First-principles data

non-crystalline Al–Ba–O (23.4 at.% Al, 20.8 at.% Ba and 55.8 at.% O) | r²SCAN+rVV10 (remark: a learned potential made the glass) | vibrational specific heat (harmonic, T = 500 K) 0.503 J/(g K) | vibrational specific heat (harmonic, T = 600 K) 0.522 J/(g K)
a-CoWB (atomic ratio Co:W:B = 62:5:33) | DFT (r2SCAN) (remark: a learned potential made the glass) | vibrational specific heat (harmonic, T = 500 K) 0.466 J/(g K) | vibrational specific heat (harmonic, T = 600 K) 0.478 J/(g K)
non-crystalline Si–Al–O–N (22 at.% Si, 19.5 at.% Al, 29.3 at.% O and 29.3 at.% N) | r²SCAN+rVV10 (remark: a learned potential made the glass) | vibrational specific heat (harmonic, T = 500 K) 0.982 J/(g K) | vibrational specific heat (harmonic, T = 600 K) 1.05 J/(g K)
non-crystalline Hf–Al–O–N (20.3 at.% Hf, 18 at.% Al, 49.3 at.% O and 12.3 at.% N) | r²SCAN+rVV10 (remark: a learned potential made the glass) | vibrational specific heat (harmonic, T = 500 K) 0.425 J/(g K) | vibrational specific heat (harmonic, T = 600 K) 0.443 J/(g K)
non-crystalline Zr–Al–Si–Hf–O–N (20.1 at.% Zr, 9.3 at.% Al, 7.3 at.% Si, 1.9 at.% Hf, 39.3 at.% O and 22.1 at.% N) | r²SCAN+rVV10 (remark: a learned potential made the glass) | vibrational specific heat (harmonic, T = 500 K) 0.597 J/(g K) | vibrational specific heat (harmonic, T = 600 K) 0.624 J/(g K)
amorphous As33Se53S14 | r²SCAN+rVV10 (remark: a learned potential made the glass) | vibrational specific heat (harmonic, T = 100 K) 0.237 J/(g K) | vibrational specific heat (harmonic, T = 150 K) 0.284 J/(g K) | vibrational specific heat (harmonic, T = 200 K) 0.309 J/(g K) | vibrational specific heat (harmonic, T = 250 K) 0.322 J/(g K) | vibrational specific heat (harmonic, T = 300 K) 0.330 J/(g K) | vibrational specific heat (harmonic, T = 400 K) 0.339 J/(g K)
a-CoFeB (atomic ratio Co:Fe:B = 72:18:10) | DFT (r2SCAN) (remark: a learned potential made the glass) | vibrational specific heat (harmonic, T = 500 K) 0.446 J/(g K) | vibrational specific heat (harmonic, T = 600 K) 0.451 J/(g K)
amorphous As28Ge28Te23Se21 | r²SCAN+rVV10 (remark: a learned potential made the glass) | vibrational specific heat (harmonic, T = 500 K) 0.281 J/(g K) | vibrational specific heat (harmonic, T = 600 K) 0.282 J/(g K)
amorphous B2O3 | r²SCAN+rVV10 (remark: a learned potential made the glass) | vibrational specific heat (harmonic, T = 100 K) 0.360 J/(g K) | vibrational specific heat (harmonic, T = 150 K) 0.507 J/(g K) | vibrational specific heat (harmonic, T = 200 K) 0.647 J/(g K) | vibrational specific heat (harmonic, T = 250 K) 0.776 J/(g K) | vibrational specific heat (harmonic, T = 300 K) 0.892 J/(g K) | vibrational specific heat (harmonic, T = 400 K) 1.09 J/(g K)
non-crystalline AgTeSe (atomic ratio Ag:Te:Se = 5:25:70) | r²SCAN+rVV10 (remark: a learned potential made the glass) | vibrational specific heat (harmonic, T = 500 K) 0.266 J/(g K) | vibrational specific heat (harmonic, T = 600 K) 0.267 J/(g K)
non-crystalline GeTeS (atomic ratio Ge:Te:S = 9:71:20) | r²SCAN+rVV10 (remark: a learned potential made the glass; the alloy has partly unmixed) | vibrational specific heat (harmonic, T = 500 K) 0.237 J/(g K) | vibrational specific heat (harmonic, T = 600 K) 0.238 J/(g K)
amorphous Ni55N31Si14 | DFT (r2SCAN) (remark: a learned potential made the glass) | vibrational specific heat (harmonic, T = 100 K) 0.233 J/(g K) | vibrational specific heat (harmonic, T = 150 K) 0.330 J/(g K) | vibrational specific heat (harmonic, T = 200 K) 0.398 J/(g K) | vibrational specific heat (harmonic, T = 250 K) 0.447 J/(g K) | vibrational specific heat (harmonic, T = 300 K) 0.482 J/(g K) | vibrational specific heat (harmonic, T = 400 K) 0.528 J/(g K)